{"formula": "Ag2ZnSnS4", "sg": "I-42m", "xc": "r2SCAN meta-GGA", "cell volume per atom [Å³/atom]": 22.9}
{"formula": "W3NbC2N2", "sg": "Pmm2", "xc": "DFT (PBEsol)", "lowest ω_opt(Γ) (< 0 if imaginary) [cm⁻¹]": 117.0, "electron-phonon coupling strength λ": 0.431, "300 K electron mean free path [nm]": 7.924}
{"formula": "SrAuP", "sg": "P-6m2", "xc": "DFT-LDA", "density of states N(E) averaged over approximately EF ± 0.2 eV [states/eV per atom]": 0.273, "average electron speed at the Fermi level [10⁵ m/s]": 3.929}
{"formula": "InGaBi2", "sg": "Pmm2", "xc": "PET-MAD-S 1.6 (machine-learned potential)", "bulk elastic modulus [GPa]": 45}